Simulation summary

With unimolecular rate theory on r2SCAN-D4//PBE0-D3(BJ), we obtain for gaseous BH2N(C(CH3)(NCH3))(CH3) (10 Pa in 100 Pa of N2) (remark: the same calculation in ωB97M-V missed its lab check on main-group rates; faster routes may be missing) a log10 of an upper bound on the total one-step unimolecular decomposition rate in s⁻¹ at 100 °C of -20.5, a log10 of an upper bound on the total one-step unimolecular decomposition rate in s⁻¹ at 200 °C of -12.2, a log10 of an upper bound on the total one-step unimolecular decomposition rate in s⁻¹ at 300 °C of -6.8 and a log10 of an upper bound on the total one-step unimolecular decomposition rate in s⁻¹ at 400 °C of -3.0. With HSE06, we obtain for a Li-on-B substitution in cubic boron arsenide (F-43m, cubic) (remark: a further charge may be stable) a maximum stable charge state, q_max of 1 e and a lowest charge state that is stable of -2 e. Calculations on oxygen vacancy near the a-Al2O3/a-SiO2 interface (0.9 Å into the amorphous SiO2 from interface 1, total charge 0, reaction: Si-Si + H2O → Si-OH + H-Si) with HISS (remark: one path at one site in one model; an end point may not be fully relaxed; more than one step, with one saddle converged; not checked against measurements) yield an apparent reaction barrier measured from the isolated neutral site and gaseous H2O of 1.99 eV. Calculations on Ti–N bond scission in TiF3-NH2 (oxidized Ti nitride surface cluster) by aqueous HF in the presence of H3O⁺ (explicit solvation by 3 extra waters, 1 molar etchant in preassociated form, bond from metal to entering group formed first) with ωB97M-V/SMD//B3LYP-D4 (remark: this method missed its lab check; includes the metal's uptake of water; the metal may hold too few waters) yield an electronic energy of TS1 (Ti–F bond formation and H transfer) relative to the separated reactants of -143.5 kJ/mol. With r2SCAN+rVV10//rev-vdW-DF2, we obtain for CH2CH adsorbed on Si/Ti-terminated Ti5Si3(0001) (remark: the same calculation in rev-vdW-DF2 missed its lab check; run without spin, with rev-vdW-DF2's change with spin added; the program warned about an electronic state; some starts fell apart, so it may be short-lived) a formation energy relative to CH4(g) and H2(g) of 0.84 eV. Calculations on an isolated Zr adatom on siloxane-terminated α-quartz SiO2(0001) with HSE06//r2SCAN+rVV10 (remark: the same calculation in r2SCAN+rVV10 missed its lab check on barriers) yield a ΔE_hop, easy direction of 0.016 eV and a hopping diffusion barrier along the second easiest direction of 0.043 eV. With HSE06, we obtain for wurtzite GaN alloyed with Sr and Zr at 8.33% and 8.33% of the cation sites, respectively (zero pressure, one Ga40Sr4Zr4N48 SQS, single-domain state) (remark: the same calculation in r2SCAN+rVV10 missed its lab check) a piezoelectric modulus d33 of 4.5 pm/V, a piezoelectric modulus d31 of -2.1 pm/V, a piezoelectric modulus d15 of -3.9 pm/V and an effective thin-film piezoelectric constant d33,f, clamped in plane, along c of 3.06 pm/V. With r2SCAN+rVV10, we obtain for Ru(EtCp)2 adsorbed on hydroxylated hexagonal La2O3(0001), with 10.0 OH per nm² (coverage 0.83 per nm², intact) (remark: one of several forms of this termination; the surface is metastable, as it has a lower form) a sum of the net atomic Bader charges over the adsorbate of -0.01 e and an E_vac(after adsorption) − E_vac(before adsorption) of -0.23 eV. Calculations on Ni on Al's site in rhombohedral LaAlO3 (R-3c) with DD-RSH-CAM (remark: this charge state isn't settled) yield a nearest-neighbour Ni–O distance, charge state +1 of 1.88 Å, a Ni displacement from the ideal lattice site, charge state +1 of 0.00 Å, a nearest-neighbour Ni–O distance, charge state 0 of 1.95 Å, a Ni displacement from the ideal lattice site, charge state 0 of 0.00 Å, a nearest-neighbour Ni–O distance, charge state -1 of 2.01 Å and a Ni displacement from the ideal lattice site, charge state -1 of 0.00 Å. Calculations on interstitial Ag in beta-Si3N4 (P63/m) (charge -2, spin 1/2, about Cs symmetry, nucleus: Ag with 6 N at 2.55 to 2.89 Å and 5 Si at 2.63 to 2.92 Å, part of the defect, 2.7 Å from the atom with the most spin) with PBEsol on HSE06 geometries (remark: transition-metal guests' couplings missed their lab check; this charge is never the stable one) yield an anisotropic ¹⁰⁷Ag hyperfine constant b (A∥ = a + 2b) of 0.80 MHz. With r2SCAN ΔSCF on r2SCAN+rVV10 geometries, we obtain for a C atom (in C9H17N2Zr; bonded to H, 2 C and Zr; one of 5 alike) of reacted ZrCp(NMe2)3 (split into C9H17N2Zr (on Al and N) and C2H6N (on Al)) on bare AlN (10-10) substrate (θ = 0.59 nm⁻²) (remark: not checked against measurements; other products may be lower) a C 1s XPS binding-energy shift vs. the C with H, 2 C and Zr neighbors in gas-phase CpZr(NMe2)3 of 0.33 eV, an initial-state part of the C 1s shift (relative to C bonded to H, 2 C and Zr in gaseous ZrCp(NMe2)3) of 1.34 eV and a final-state (screening) part of the C 1s shift (relative to C bonded to H, 2 C and Zr in gaseous ZrCp(NMe2)3) of -1.01 eV. With HSE06 on r2SCAN geometries, we obtain for the recoil ejection of HfF from the surface of amorphous HfO2 with 6.7 OH per nm², then modified (OH replaced by F: 5.0 per nm²) (kick along the outward normal to the group HfF as a whole with ligands that it shared with its neighbours, which has 5 Hf-O and 1 F-Hf bonds to the surface and whose Hf lies 4.36 Å below the highest atom, 1.19 nm² cell at 0 K) (remark: not checked against measurements; a learned potential made the glass) an unrelaxed removal energy of neutral HfF (all atoms fixed) of 19.84 eV.